Relaxed structures from a DFT study of Ag on Si's site at the Lomer edge dislocation in Si (Fd-3m)

They can include metastable forms and reference structures, such as a clean host or a free molecule. Learned potentials proposed many of the starting structures, and made any amorphous part.

The defect in the dipole's cell (AgSi559, charge -1), relaxed in r2SCAN:
560
Lattice="19.118 -19.3038 -1.9265 19.1181 19.3038 1.9234 0 0 15.3992" pbc="T T T"
Si 29.317 -4.697 -0.097
Si 19.205 -17.247 0
Si 21.22 -15.867 0
Si 17.405 -15.827 0.007
Si 15.894 -11.682 -0.001
Si 19.631 -11.738 0
Si 23.466 -11.739 0
Si 12.127 -11.559 0
Si 25.443 -10.38 0.001
Si 10.195 -10.294 0
Si 14.05 -10.295 0
Si 17.783 -10.32 -0.001
Si 21.552 -10.345 -0.001
Si 8.275 -6.475 0
Si 12.115 -6.474 0
Si 15.825 -6.311 0
Si 19.529 -6.194 -0.001
Si 23.399 -6.161 -0.006
Si 27.331 -6.063 -0.015
Si 31.298 -6.066 -0.011
Si 10.195 -5.24 0
Si 6.493 -5.025 0
Si 13.898 -5.024 0
Si 17.575 -4.815 -0.002
Si 21.39 -4.804 -0.005
Si 25.281 -4.724 -0.026
Si 33.348 -4.725 -0.024
Si 9.004 -1.247 0
Si 11.385 -1.247 0
Si 5.417 -0.765 0.001
Si 14.972 -0.764 -0.001
Si 1.552 -0.706 0.001
Si 18.838 -0.705 -0.001
Si 22.705 -0.655 -0.005
Si 35.922 -0.655 -0.005
Si 26.587 -0.513 -0.04
Si 32.043 -0.512 -0.036
Si 29.315 -3.09 1.795
Si 18.848 -18.593 1.923
Si 17.588 -14.478 1.93
Si 21.396 -14.497 1.925
Si 19.537 -13.101 1.927
Si 23.396 -13.138 1.926
Si 15.826 -12.995 1.925
Si 10.196 -9.014 1.925
Si 14.051 -9.011 1.925
Si 17.783 -8.984 1.924
Si 21.554 -8.952 1.922
Si 25.442 -8.944 1.925
Si 29.313 -8.929 1.919
Si 8.264 -7.749 1.925
Si 12.127 -7.748 1.925
Si 15.894 -7.624 1.925
Si 19.626 -7.562 1.923
Si 23.469 -7.565 1.919
Si 27.366 -7.498 1.92
Si 10.194 -3.994 1.925
Si 6.584 -3.723 1.925
Si 13.806 -3.723 1.924
Si 17.389 -3.459 1.923
Si 21.215 -3.433 1.92
Si 25.163 -3.339 1.909
Si 33.465 -3.34 1.91
Si 8.506 -2.479 1.925
Si 11.883 -2.48 1.925
Si 4.989 -2.099 1.925
Si 15.401 -2.098 1.923
Si 19.197 -2.051 1.922
Si 23.054 -2.015 1.916
Si 35.573 -2.014 1.916
Si 27.042 -1.874 1.872
Si 31.586 -1.873 1.874
Si 7.942 1.894 1.926
Si 12.448 1.894 1.925
Si 3.943 2.022 1.926
Si 16.448 2.022 1.925
Si 20.304 2.058 1.925
Si 24.083 2.117 1.931
Si 34.547 2.119 1.932
Si 27.626 2.471 1.908
Si 31.003 2.47 1.909
Si 10.195 3.109 1.926
Si 6.047 3.342 1.926
Si 14.342 3.341 1.926
Si 18.288 3.438 1.926
Si 22.105 3.475 1.932
Si 25.703 3.718 1.922
Si 32.925 3.719 1.922
Si 29.315 3.987 1.92
Si 8.257 7.478 1.926
Si 12.133 7.478 1.926
Si 16.042 7.564 1.927
Si 19.878 7.565 1.926
Si 23.614 7.621 1.924
Si 27.382 7.745 1.924
Si 10.195 8.918 1.925
Si 14.065 8.924 1.928
Si 17.956 8.958 1.926
Si 21.726 8.984 1.924
Si 25.458 9.008 1.924
Si 23.683 12.992 1.924
Si 16.112 13.142 1.922
Si 19.979 13.109 1.925
Si 18.119 14.5 1.921
Si 21.933 14.487 1.924
Si 19.198 -17.251 3.849
Si 21.214 -15.869 3.848
Si 17.39 -15.842 3.849
Si 15.894 -11.682 3.849
Si 19.635 -11.733 3.849
Si 12.127 -11.559 3.849
Si 10.196 -10.294 3.85
Si 14.05 -10.295 3.849
Si 17.783 -10.32 3.849
Si 21.556 -10.34 3.848
Si 8.274 -6.474 3.85
Si 12.116 -6.473 3.849
Si 15.828 -6.31 3.849
Si 19.533 -6.193 3.848
Si 23.4 -6.162 3.845
Si 27.35 -6.03 3.832
Si 31.276 -6.031 3.833
Si 10.195 -5.24 3.849
Si 6.491 -5.025 3.85
Si 13.899 -5.024 3.849
Si 17.579 -4.815 3.848
Si 21.396 -4.804 3.846
Si 25.289 -4.731 3.839
Si 33.337 -4.731 3.841
Si 29.313 -4.568 3.793
Si 9.004 -1.246 3.849
Si 11.386 -1.247 3.85
Si 14.977 -0.766 3.849
Si 1.54 -0.709 3.85
Si 18.85 -0.709 3.848
Si 22.726 -0.667 3.845
Si 35.902 -0.667 3.845
Si 26.673 -0.55 3.83
Si 31.956 -0.55 3.832
Si 7.547 0.543 3.85
Si 12.842 0.543 3.85
Si 16.785 0.668 3.849
Si 20.66 0.711 3.847
Si 24.532 0.768 3.843
Si 34.097 0.77 3.843
Si 28.122 1.246 3.841
Si 30.506 1.246 3.841
Si 25.611 5.02 3.846
Si 33.016 5.021 3.846
Si 29.314 5.231 3.846
Si 23.683 6.309 3.849
Si 27.395 6.469 3.848
Si 31.233 6.469 3.848
Si 21.726 10.319 3.849
Si 25.458 10.292 3.849
Si 17.955 10.35 3.85
Si 16.04 11.738 3.847
Si 19.882 11.741 3.849
Si 23.616 11.679 3.849
Si 12.144 11.804 3.85
Si 22.119 15.844 3.849
Si 18.293 15.871 3.847
Si 20.312 17.252 3.847
Si 23.469 -11.735 3.85
Si 25.447 -10.371 3.852
Si 5.411 -0.767 3.85
Si 3.605 0.667 3.85
Si 10.195 4.57 3.851
Si 6.171 4.739 3.851
Si 14.219 4.739 3.851
Si 18.112 4.807 3.852
Si 21.922 4.824 3.855
Si 8.233 6.033 3.852
Si 12.157 6.033 3.852
Si 16.112 6.165 3.853
Si 19.973 6.201 3.853
Si 14.068 10.359 3.853
Si 18.848 -18.593 5.775
Si 17.588 -14.478 5.768
Si 21.395 -14.499 5.772
Si 19.537 -13.102 5.77
Si 23.394 -13.14 5.772
Si 15.826 -12.995 5.774
Si 10.196 -9.013 5.774
Si 14.051 -9.01 5.774
Si 17.785 -8.983 5.774
Si 21.556 -8.95 5.773
Si 25.452 -8.927 5.772
Si 29.313 -8.92 5.773
Si 8.263 -7.749 5.774
Si 12.127 -7.748 5.774
Si 15.895 -7.623 5.774
Si 19.629 -7.56 5.773
Si 23.472 -7.562 5.772
Si 27.381 -7.47 5.772
Si 10.194 -3.994 5.774
Si 6.583 -3.723 5.775
Si 13.807 -3.723 5.774
Si 17.391 -3.459 5.773
Si 21.219 -3.435 5.773
Si 25.168 -3.34 5.772
Si 33.46 -3.341 5.774
Si 29.314 -3.104 5.773
Si 8.506 -2.48 5.774
Si 11.884 -2.48 5.775
Si 4.986 -2.1 5.775
Si 15.403 -2.099 5.774
Si 19.2 -2.053 5.773
Si 23.06 -2.018 5.773
Si 35.567 -2.018 5.773
Si 27.059 -1.887 5.772
Si 31.569 -1.887 5.774
Si 7.94 1.893 5.775
Si 12.45 1.893 5.775
Si 3.938 2.02 5.775
Si 16.452 2.021 5.774
Si 20.311 2.053 5.773
Si 24.109 2.095 5.773
Si 34.519 2.097 5.773
Si 27.625 2.472 5.772
Si 31.003 2.471 5.773
Si 10.194 3.108 5.775
Si 6.045 3.341 5.775
Si 14.345 3.34 5.775
Si 18.294 3.435 5.774
Si 22.12 3.46 5.774
Si 25.705 3.72 5.773
Si 32.922 3.721 5.773
Si 29.314 3.987 5.773
Si 8.258 7.484 5.775
Si 12.132 7.484 5.776
Si 16.04 7.568 5.778
Si 19.875 7.57 5.774
Si 23.615 7.622 5.773
Si 27.383 7.744 5.773
Si 10.195 8.928 5.775
Si 14.061 8.932 5.78
Si 17.954 8.961 5.775
Si 21.726 8.984 5.774
Si 25.459 9.007 5.774
Si 23.681 12.993 5.773
Si 16.109 13.141 5.773
Si 19.975 13.11 5.774
Si 18.112 14.5 5.772
Si 21.928 14.487 5.773
Si 19.204 -17.248 7.698
Si 21.219 -15.868 7.697
Si 17.404 -15.828 7.69
Si 15.895 -11.682 7.698
Si 19.632 -11.737 7.696
Si 23.468 -11.736 7.693
Si 12.128 -11.559 7.698
Si 25.446 -10.372 7.692
Si 10.195 -10.294 7.699
Si 14.051 -10.295 7.698
Si 17.783 -10.32 7.698
Si 21.553 -10.343 7.696
Si 8.274 -6.474 7.699
Si 12.116 -6.473 7.699
Si 15.827 -6.311 7.699
Si 19.533 -6.193 7.698
Si 23.4 -6.162 7.7
Si 27.35 -6.031 7.712
Si 31.276 -6.03 7.714
Si 10.195 -5.24 7.699
Si 6.491 -5.025 7.699
Si 13.899 -5.024 7.699
Si 17.579 -4.816 7.698
Si 21.396 -4.804 7.7
Si 25.289 -4.731 7.705
Si 33.337 -4.732 7.706
Si 9.004 -1.247 7.699
Si 11.385 -1.247 7.699
Si 5.411 -0.767 7.7
Si 14.977 -0.766 7.698
Si 1.54 -0.71 7.7
Si 18.85 -0.709 7.699
Si 22.725 -0.667 7.7
Si 35.902 -0.667 7.7
Si 26.672 -0.55 7.713
Si 31.956 -0.55 7.716
Si 7.546 0.543 7.699
Si 12.842 0.543 7.699
Si 3.604 0.667 7.7
Si 16.785 0.667 7.699
Si 20.66 0.711 7.699
Si 24.532 0.768 7.702
Si 34.096 0.769 7.702
Si 28.122 1.246 7.704
Si 30.505 1.246 7.705
Si 10.195 4.571 7.699
Si 6.171 4.74 7.699
Si 14.219 4.739 7.699
Si 18.113 4.806 7.698
Si 21.922 4.824 7.692
Si 25.611 5.02 7.699
Si 33.016 5.02 7.699
Si 29.314 5.231 7.7
Si 8.233 6.035 7.699
Si 12.156 6.035 7.699
Si 16.113 6.164 7.699
Si 19.973 6.201 7.695
Si 23.683 6.308 7.698
Si 27.395 6.468 7.698
Si 31.233 6.469 7.697
Si 21.724 10.32 7.698
Si 25.458 10.292 7.698
Si 14.056 10.376 7.7
Si 17.953 10.352 7.7
Si 16.037 11.741 7.7
Si 19.879 11.743 7.699
Si 23.614 11.68 7.698
Si 12.128 11.833 7.7
Si 22.117 15.843 7.699
Si 18.289 15.869 7.699
Si 20.308 17.251 7.699
Si 29.313 -4.568 7.752
Si 18.861 -18.59 9.624
Si 17.587 -14.479 9.621
Si 21.397 -14.497 9.621
Si 19.536 -13.103 9.621
Si 23.396 -13.138 9.619
Si 15.826 -12.994 9.624
Si 10.195 -9.014 9.624
Si 14.051 -9.012 9.623
Si 17.783 -8.985 9.623
Si 21.552 -8.953 9.622
Si 25.44 -8.946 9.619
Si 29.313 -8.929 9.626
Si 8.264 -7.75 9.624
Si 12.127 -7.749 9.623
Si 15.893 -7.624 9.623
Si 19.626 -7.562 9.623
Si 23.468 -7.566 9.625
Si 27.364 -7.5 9.622
Si 10.194 -3.994 9.624
Si 6.584 -3.724 9.624
Si 13.806 -3.723 9.623
Si 17.388 -3.459 9.623
Si 21.215 -3.433 9.625
Si 25.163 -3.339 9.635
Si 33.464 -3.34 9.637
Si 8.506 -2.48 9.624
Si 11.883 -2.48 9.624
Si 4.988 -2.1 9.625
Si 15.401 -2.098 9.623
Si 19.196 -2.052 9.625
Si 23.054 -2.015 9.63
Si 35.572 -2.015 9.63
Si 7.941 1.894 9.623
Si 12.448 1.894 9.623
Si 3.942 2.021 9.623
Si 16.448 2.022 9.623
Si 20.304 2.057 9.622
Si 24.082 2.118 9.613
Si 34.546 2.118 9.614
Si 27.626 2.471 9.637
Si 31.003 2.469 9.638
Si 10.194 3.108 9.623
Si 6.047 3.341 9.623
Si 14.342 3.341 9.623
Si 18.289 3.436 9.623
Si 22.105 3.475 9.615
Si 25.703 3.718 9.624
Si 32.925 3.718 9.624
Si 29.315 3.986 9.625
Si 8.258 7.484 9.623
Si 12.132 7.484 9.623
Si 16.04 7.568 9.621
Si 19.877 7.566 9.622
Si 23.614 7.621 9.623
Si 27.382 7.744 9.622
Si 10.195 8.928 9.623
Si 14.061 8.932 9.62
Si 17.955 8.959 9.623
Si 21.725 8.983 9.622
Si 25.458 9.008 9.622
Si 23.681 12.992 9.623
Si 16.109 13.141 9.627
Si 19.975 13.109 9.625
Si 18.112 14.5 9.626
Si 21.929 14.487 9.624
Si 27.041 -1.873 9.671
Si 31.585 -1.874 9.674
Si 29.313 -3.09 9.751
Si 19.207 -17.245 11.548
Si 21.221 -15.866 11.547
Si 17.402 -15.83 11.548
Si 15.895 -11.682 11.548
Si 19.631 -11.738 11.547
Si 23.466 -11.74 11.545
Si 12.128 -11.559 11.549
Si 25.443 -10.38 11.544
Si 10.195 -10.295 11.549
Si 14.05 -10.295 11.548
Si 17.783 -10.32 11.548
Si 21.552 -10.345 11.547
Si 8.275 -6.475 11.549
Si 12.115 -6.474 11.548
Si 15.825 -6.312 11.548
Si 19.528 -6.195 11.547
Si 23.397 -6.162 11.549
Si 10.195 -5.24 11.549
Si 6.493 -5.025 11.549
Si 13.897 -5.025 11.548
Si 17.575 -4.816 11.548
Si 9.004 -1.247 11.548
Si 11.385 -1.247 11.549
Si 5.417 -0.766 11.549
Si 14.972 -0.765 11.548
Si 1.551 -0.706 11.549
Si 18.838 -0.706 11.548
Si 7.549 0.544 11.549
Si 12.839 0.544 11.548
Si 3.612 0.669 11.549
Si 16.778 0.669 11.548
Si 20.646 0.714 11.547
Si 24.495 0.801 11.533
Si 34.13 0.8 11.534
Si 10.195 4.57 11.547
Si 6.171 4.739 11.547
Si 14.218 4.739 11.548
Si 18.111 4.807 11.547
Si 21.922 4.824 11.546
Si 25.61 5.02 11.549
Si 33.017 5.02 11.548
Si 29.314 5.238 11.547
Si 8.233 6.033 11.547
Si 12.157 6.033 11.547
Si 16.111 6.165 11.546
Si 19.972 6.2 11.547
Si 23.682 6.309 11.548
Si 27.392 6.47 11.547
Si 31.235 6.471 11.546
Si 17.956 10.349 11.549
Si 21.725 10.319 11.548
Si 25.458 10.291 11.547
Si 14.067 10.36 11.547
Si 19.881 11.741 11.549
Si 23.615 11.679 11.547
Si 22.119 15.843 11.549
Si 20.311 17.252 11.55
Si 27.328 -6.066 11.556
Si 31.295 -6.063 11.56
Si 21.389 -4.804 11.551
Si 25.278 -4.725 11.569
Si 29.308 -4.697 11.642
Si 33.346 -4.725 11.572
Si 22.704 -0.655 11.55
Si 35.921 -0.655 11.551
Si 26.584 -0.511 11.581
Si 32.039 -0.514 11.586
Si 28.117 1.222 11.555
Si 30.51 1.221 11.556
Si 16.04 11.737 11.553
Si 12.142 11.805 11.552
Si 18.293 15.871 11.552
Si 18.862 -18.589 13.473
Si 17.588 -14.479 13.475
Si 21.397 -14.497 13.473
Si 19.536 -13.103 13.474
Si 23.396 -13.139 13.473
Si 15.826 -12.994 13.473
Si 10.195 -9.014 13.474
Si 14.05 -9.011 13.474
Si 17.783 -8.984 13.473
Si 21.551 -8.955 13.472
Si 25.435 -8.955 13.472
Si 29.313 -8.941 13.472
Si 8.264 -7.749 13.474
Si 12.126 -7.749 13.474
Si 15.893 -7.624 13.474
Si 19.626 -7.562 13.473
Si 23.467 -7.569 13.472
Si 27.357 -7.52 13.472
Si 10.195 -3.995 13.474
Si 6.59 -3.725 13.474
Si 13.801 -3.724 13.474
Si 17.374 -3.459 13.473
Si 21.18 -3.43 13.472
Si 25.11 -3.287 13.471
Si 33.516 -3.287 13.474
Ag 29.308 -2.935 13.472
Si 8.509 -2.48 13.474
Si 11.881 -2.48 13.474
Si 4.998 -2.099 13.475
Si 15.392 -2.098 13.473
Si 19.174 -2.051 13.473
Si 23.009 -2.02 13.472
Si 35.616 -2.021 13.473
Si 26.977 -1.861 13.468
Si 31.644 -1.863 13.477
Si 7.942 1.894 13.474
Si 12.447 1.894 13.473
Si 3.944 2.022 13.474
Si 16.446 2.023 13.473
Si 20.302 2.059 13.473
Si 24.084 2.116 13.473
Si 34.543 2.116 13.472
Si 27.631 2.474 13.472
Si 30.997 2.474 13.473
Si 10.194 3.109 13.473
Si 6.048 3.342 13.473
Si 14.341 3.341 13.473
Si 18.287 3.438 13.473
Si 22.106 3.473 13.473
Si 25.704 3.717 13.473
Si 32.923 3.717 13.472
Si 29.314 3.994 13.472
Si 8.257 7.478 13.473
Si 12.133 7.478 13.473
Si 16.042 7.564 13.472
Si 19.878 7.565 13.473
Si 23.614 7.622 13.473
Si 27.382 7.744 13.473
Si 10.195 8.917 13.473
Si 14.064 8.924 13.472
Si 17.956 8.958 13.474
Si 21.725 8.984 13.473
Si 25.458 9.008 13.473
Si 23.683 12.992 13.472
Si 16.111 13.142 13.477
Si 19.979 13.109 13.473
Si 18.118 14.5 13.478
Si 21.932 14.487 13.474
Si 7.55 0.544 15.399
Si 12.839 0.544 15.399
Si 3.612 0.669 15.4
Si 16.778 0.67 15.399
Si 20.646 0.715 15.398
Si 24.497 0.8 15.411
Si 34.132 0.802 15.412
Si 28.118 1.221 15.389
Si 30.511 1.221 15.39
Si 10.195 4.569 15.399
Si 6.171 4.739 15.399
Si 14.218 4.738 15.399
Si 18.111 4.807 15.399
Si 21.922 4.824 15.4
Si 25.61 5.02 15.396
Si 33.017 5.02 15.396
Si 29.314 5.238 15.398
Si 8.232 6.032 15.399
Si 12.157 6.032 15.399
Si 16.111 6.164 15.4
Si 19.973 6.2 15.4
Si 23.682 6.309 15.398
Si 27.393 6.47 15.398
Si 31.235 6.471 15.398
Si 14.073 10.349 15.4
Si 17.957 10.348 15.399
Si 21.725 10.319 15.398
Si 25.458 10.291 15.398
Si 16.042 11.734 15.4
Si 19.882 11.741 15.399
Si 23.616 11.679 15.398
Si 12.151 11.784 15.4
Si 22.135 15.843 15.398
Si 18.328 15.874 15.399
Si 20.334 17.253 15.398
